Calculated properties

DFT-PBEsol gives rhombohedral GaAl₄AsSb₄ (112̄0) (R3m) (film 6.4 angstroms in thickness) a specific surface energy of 0.6 J/m^2.
DFT-HSE06 predicts that half-Heusler TiNiSb (110) (film 12.5 angstroms in thickness) (remark: doubtful: it includes the strain energy of another functional's geometry) has a specific surface energy of 1.2 J/m^2.
DFT-PBEsol predicts that the (110) surface of Ru4FeAl5 (P4/mmm) (6.3 Å film) has a specific surface energy of 2.4 J/m^2.
DFT-HSE06 gives rhombohedral LaTlSSe (112̄0) (R3m) (film 8.6 angstroms in thickness) a specific surface energy of 0.5 J/m^2.
DFT (LDA) gives the (001) surface of ScMnGe (I4/mmm) (20.1 Å film) (remark: doubtful: it includes the strain energy of another functional's geometry) a specific surface energy of 1.0 J/m^2.
PBEsol+D3 gives orthorhombic gallium(II) oxide (010) (Immm) (film 6.0 angstroms in thickness) (remark: doubtful: it includes the strain energy of another functional's geometry) a specific surface energy of 0.9 J/m^2.
DFT-PBEsol predicts that the (101) surface of MgPd5Ag4 (P4/mmm) (9.3 Å film) has a specific surface energy of 1.6 J/m^2.
DFT-HSE06 gives hexagonal LaZnAsN (112̄0) (P6₃mc) (film 6.0 angstroms in thickness) (remark: doubtful: it includes the strain energy of another functional's geometry) a specific surface energy of 0.8 J/m^2.
DFT-r2SCAN gives monoclinic Ba₂CdB₂O₆ (100) (C2/m) (film 4.2 angstroms in thickness) a specific surface energy of 0.9 J/m^2.
PBEsol+D3(BJ) predicts that the (10-10) surface of Ga6P5As (P31m) (17.4 Å film) (remark: doubtful: it includes the strain energy of another functional's geometry) has a specific surface energy of 1.1 J/m^2.
HISS gives the (100) surface of Ni7Ge2Si (I4/mmm) (7.2 Å film) (remark: doubtful: it includes the strain energy of another functional's geometry) a specific surface energy of 1.7 J/m^2.
PET-MAD-S 1.6 (machine-learned potential) predicts that Ti₂ZnN MAX phase (101̄0) (film 5.2 angstroms in thickness) has a specific surface energy of 2.3 J/m^2.
PET-OMAD-S (machine-learned potential) predicts that the (010) surface of Zr2AlSi2 (C2/c) (10.4 Å film) has a specific surface energy of 1.7 J/m^2.
PET-OMat-S (machine-learned potential) predicts that orthorhombic CdZn₄S₂Se₃ (100) (Imm2) (film 7.9 angstroms in thickness) has a specific surface energy of 0.3 J/m^2.
DFT-PBEsol predicts that the (110) surface plane of cubic KNa₂Sb (potassium sodium antimonide) (Fm3̄m) (film 13.6 angstroms in thickness) has a specific surface energy of 0.4 J/m^2.
HSE12 predicts that the (100) surface plane of tetragonal BaFeRhAs₂ (barium iron rhodium arsenide) (I4̄m2) (film 4.0 angstroms in thickness) (remark: doubtful: it includes the strain energy of another functional's geometry) has a specific surface energy of 0.3 J/m^2.
DFT-r2SCAN gives eta-trimanganese dinitride (101) (film 5.4 angstroms in thickness) (remark: not the ground state; doubtful: the run may have ended in a false, metastable or unconverged electronic or spin state) a specific surface energy of 2.4 J/m^2.
DFT (LDA) gives the (001) surface plane of tetragonal Ti₅Se₄ (titanium selenide) (I4/m) (film 5.1 angstroms in thickness) (remark: doubtful: it includes the strain energy of another functional's geometry) a specific surface energy of 1.5 J/m^2.
DFT-r2SCAN gives the (001) surface plane of orthorhombic IrAl₃ intermetallic (Cmcm) (film 12.7 angstroms in thickness) a specific surface energy of 2.0 J/m^2.
DFT-HSE06 gives the (112̄0) surface plane of trigonal Nb₄W₂Mo₃ intermetallic (P3̄m1) (film 9.0 angstroms in thickness) (remark: doubtful: it includes the strain energy of another functional's geometry) a specific surface energy of 3.0 J/m^2.
DFT (LDA) predicts that the (010) surface of PbTiO3 (C2/m) (3.8 Å film) (remark: doubtful: it includes the strain energy of another functional's geometry) has a specific surface energy of 0.6 J/m^2.
AM05 gives the (110) surface of Cs2AgFeCl6 (Fm-3m) (14.3 Å film) (remark: not the ground state; doubtful: it includes the strain energy of another functional's geometry) a specific surface energy of 0.2 J/m^2.
MACE-MPA-0 (machine-learned potential) gives the (100) surface of Mn2GaGe (I4mm) (5.4 Å film) a specific surface energy of 1.5 J/m^2.
SevenNet-0 (machine-learned potential) gives the (110) surface plane of tetragonal MnFe₂PdNi₂ intermetallic (P4/mmm) (film 3.7 angstroms in thickness) a specific surface energy of 1.4 J/m^2.